AlBN2 (space group R3m), (11-20) surface, 7.1 Å film / rev-vdW-DF2 (remark: doubtful: it includes the strain energy of another functional's geometry) / specific surface energy 1.61 J m⁻²
Sc2TaNbO8 (space group Cmmm), (010) surface, 10.4 Å film / r2SCAN+D3(BJ)-ATM / specific surface energy 0.79 J m⁻²
rock salt ZnO (space group No. 225), (001) surface plane, 10.7 Å thick film / PET-OMAD-S (machine-learned potential) / specific surface energy 0.69 J m⁻²
ordered In₀.₅Ga₀.₅N (space group No. 156), (112̄0) surface plane, 10.1 Å thick film / PBEsol / specific surface energy 1.37 J m⁻²